Simulation summary

At the HSE06 level, the triclinic Pb7S2Se2Te3 (100) surface (P-1) (8.9 Å thin film) shows a surface formation energy of 0.3 J/m2.

At the GFN1-xTB (tight binding) level, a substitutional carbon impurity at the nitrogen site (site 2 of 2) in orthorhombic B5N4P (Imm2) (1 out of 20) shows a calculated widest DOS gap near the Fermi level E_F of 2.714 eV and a calculated highest occupied to lowest unoccupied eigenvalue gap of 0.000 eV.

According to vdW-DF3-opt1, Ga substituting for Cd in Cu2CdGeTe4 (I-42m) (1 in 5) (remark: doubtful: it includes the strain energy of another functional's geometry) has a substitutional energy of 0.2 eV.

At the PBEsol level, the tetragonal NbVFe2 (110) surface (P4/mmm) (7.9 Å thin film) (remark: doubtful) shows a density of electronic states g(E) within roughly 0.2 eV on either side of the Fermi level of 1.147 states/eV per atom, a spin polarization P close to the Fermi level of -24.86 % and a maximum site-projected spin moment of 1.115 μB.

At the PET-OMat-S (machine-learned potential) level, monoclinic MgPbS2 (C2/m) shows an E_f of -0.9 eV per atom.

At the HSEsol level, the tetragonal Mg4Cu5Zn (110) surface (P4/mmm) (6.5 Å thin film) shows a calculated E_g of 0.0 eV.

At the r²SCAN+SOC level, the (110) surface of Al2SiTe (I-42d) (18.9 Å film) shows an IP of 5.1 eV.

According to r²SCAN+rVV10, Se substituting for Bi in rhombohedral Bi2Te3 (R-3m) (1 in 14) has a cell parameter a of 4.391 angstrom, a c lattice constant of 31.33 angstrom, a ⟨d⟩ from the doped site to its 6 NNs of 3.316 angstrom and a volumetric strain based on volume per atom of -1.034 %.

According to r2SCAN, the (110) surface of CrMn2Ni (Fm-3m) (6.0 Å film) has a surface formation energy of 1.7 J/m2.

According to PBEsol, the monoclinic IrCu (100) surface (C2/m) (17.1 Å thin film) has an E_vac − E_F of 5.4 eV.

At the PBEsol level, triclinic Al7P4Sb2As (P1) shows an E_f of -0.4 eV per atom.

According to HSE06, trigonal NbCrP (P31m) (remark: doubtful: a missing or small moment may come from starting with too little spin, or none) has a maximum site-projected spin moment of 0.013 μB.